GGA-PBE run on MnAl2Te4 (I-42m), +1.8% shear, axes [001] and [100] finished: harmonic mean of the directional hole effective masses = 0.708 m₀, largest local spin magnetic moment μ_spin = 4.056 Bohr magnetons, E_strain = 0.555 meV per atom, τ = 0.308 GPa
rev-vdW-DF2 run on CdSnSbBi (Pmm2), -1% (100) biaxial strain finished: cell length a = 4.520 Å, lattice parameter b = 5.506 Å, length of lattice vector c = 4.565 Å, mass density = 8.213 g/cm3, average distance from each atom to its closest neighbor = 3.053 Å, shortest Sn–neighbor distance in the first coordination shell = 3.015 Å
GGA-PBE run on AlBN2 (R3m), +2% (0001) biaxial strain (remark: without LO-TO splitting) finished: highest phonon wavenumber at q = 0 (without LO–TO splitting) = 1003 1/cm
PET-OMat-S (machine-learned potential) run on CsTlTiF6 (P3m1), -1% uniaxial strain along [11-20] finished: mean atomic volume = 20.0 Å^3/atom